Calculated properties

TiVWFe5Co4 [P1] by r²SCAN (remark: doubtful: it includes the strain energy of another functional's geometry) → mixing energy relative to TiVWCo9 and TiVWFe9 in the R3m structure -34.36 meV atom⁻¹